Calculated properties

crystal	symmetry	system	theory	remark	result
NaY(BH₄)₄ (sodium yttrium borohydride)	C222₁	-	DFT-r2SCAN	-	refractive indices for light polarised (along a) 1.532; refractive indices for light polarised (along b) 1.523; refractive indices for light polarised (along c) 1.524
Rb2NaRhCl6	P-3m1	-	r2SCAN+rVV10	-	rms displacement at 298 K (Rb, c) 0.210 Å; rms displacement at 298 K (Rb, perpendicular to c) 0.163 Å; rms displacement at 298 K (Na, c) 0.158 Å; rms displacement at 298 K (Na, perpendicular to c) 0.169 Å; rms displacement at 298 K (Rh, c) 0.158 Å; rms displacement at 298 K (Rh, perpendicular to c) 0.113 Å
ZnInON	Pmc21	electrons	r2SCAN + SOC	The undoped crystal's own electrons and holes change the coefficient by 10 μV/K or more up to 10¹⁸ per cm³ at 600 K and up to 10¹⁹ at 900 K, and the second set's often at heavier doping and lower temperature too. Those values hang on the gap, and on giving electrons and holes the same relaxation time. r2SCAN usually makes a gap too narrow. HSE06 gives these bands a gap of 1.10 eV	Seebeck coefficient at 900 K (doping 1e+18 per cm³) -91 μV/K; Seebeck coefficient at 900 K (doping 1e+19 per cm³) -108 μV/K
InGa₇N₈	Cm	-	DFT-r2SCAN	-	mean static permittivity 10.3; mean polar phonon 88 meV; mean phonon 51 meV
InAlSb₂	I4̄2d	electron transport	HSE06 + SOC	-	Seebeck coefficient at 300 K (doping 1e+18 per cm³) -240 μV/K; Seebeck coefficient at 300 K (doping 1e+19 per cm³) -180 μV/K; Seebeck coefficient at 300 K (doping 1e+20 per cm³) -86 μV/K; Seebeck coefficient at 300 K (doping 1e+21 per cm³) -38 μV/K
CdI2-type silicon(IV) sulfide	P3̄m1	electron transport	r2SCAN + SOC	-	Seebeck coefficient at 600 K (doping 1e+18 per cm³) -665 μV/K; Seebeck coefficient at 600 K (doping 1e+19 per cm³) -466 μV/K; Seebeck coefficient at 600 K (doping 1e+20 per cm³) -270 μV/K; Seebeck coefficient at 600 K (doping 1e+21 per cm³) -91 μV/K
Tl₆TeO₁₂	R3̄	electron transport	HSE06 + SOC	-	Seebeck coefficient at 600 K (doping 1e+18 per cm³) -336 μV/K; Seebeck coefficient at 600 K (doping 1e+19 per cm³) -156 μV/K; Seebeck coefficient at 600 K (doping 1e+20 per cm³) -46 μV/K
Y₂AgIn	Fm3̄m	-	DFT-r2SCAN	-	phonon energy below which half of the resistivity at 77 K lies 5.6 meV
Cu₂HgSnTe₂S₂	C2	-	r2SCAN + SOC	The undoped crystal's own electrons and holes change the coefficient by 10 μV/K or more up to 10¹⁹ per cm³ at 300 K, up to 10²⁰ at 600 K and up to 10²⁰ at 900 K, and the second set's often at heavier doping and lower temperature too. Those values, of which some even have their sign reversed, hang on the gap, and on giving electrons and holes the same relaxation time. r2SCAN usually makes a gap too narrow. HSE06 gives these bands a gap of 0.51 eV	undoped conductivity over relaxation time (third, 300 K) 0.33 ×10¹⁸ per Ω m s; undoped conductivity over relaxation time (third, 600 K) 1.5 ×10¹⁸ per Ω m s; undoped conductivity over relaxation time (third, 900 K) 3.8 ×10¹⁸ per Ω m s
YMn₂Si₂	I4/mmm	-	DFT-r2SCAN	-	mean on site force constant (Y) 132 N/m; mean on site force constant (Mn) 191 N/m; mean on site force constant (Si) 174 N/m
Zn2TeS	P-4m2	-	DFT-r2SCAN	-	volume 23.9 Å³ per atom
MgAs₄	P4₁2₁2	at 300 K	DFT-r2SCAN	-	frequency below which heat is carried in 100 nm grains (50%) 52 cm-1; frequency below which heat is carried in 100 nm grains (90%) 98 cm-1